Simulation summary

Mo2N (fcc metal with ordered N in half of its octahedral holes)(001) / fcc Cu(111) junction, sequence from the lowest layer up, 3:10 near-coincidence of surface cells, strains within 1.5%, 14° rotation between one crystal's close-packed rows and the next's; r2SCAN meta-GGA (remark: an idealized interface); net Bader charge per unit area of the lower Mo2N 1.0 e/nm²; net Bader charge of the upper Cu normalised to interface area -1.0 e/nm²